Computed values

| Crystal | Case | Theory | Remark | Preferred charge state in the p-type limit (Fermi level at the GaN VBM) [e] | Stable defect charge state at EF = EC of GaN [e] |
|---|---|---|---|---|---|
| an N vacancy with added H near the interface of Al2SiO5 on GaN(0001) | 1.5 Å into the GaN from interface 1, the Ga face, (0001), of GaN against Al2SiO5 | TASK | one site in one model; shallow levels aren't counted; the passivant doesn't stay bonded at the defect; includes a wider rearrangement of the stack; its depth differs with its charge | 4 | -1 |
| N dangling bond + F, backed by two Si, near the interface of Si3N4 on polar GaN faces | Si3N4/GaN interface #2 (N-polar, (000-1)), 2.5 Å on the amorphous Si3N4 side | TASK | one site in one model; shallow levels aren't counted; a lower structure may be missing; the passivant doesn't stay bonded at the defect; the defect moves or rebonds away from this site | 2 | 0.00 |
| V_N near the Al2O3/GaN(0001) interface | 4.1 Å from the Al2O3/Ga-face GaN(0001) interface (interface 1), on the GaN side | HSE06 | one site in one model; shallow levels aren't counted | 3 | -1 |
| gallium vacancy near the interface of SiO2 with the two polar faces of GaN | 3.3 Å into the GaN from interface 1 (Ga-face (0001) GaN against SiO2), site bonded to 4 N | HSE06 | one site in one model; shallow levels aren't counted; the defect moves or rebonds away from this site | 3 | -3 |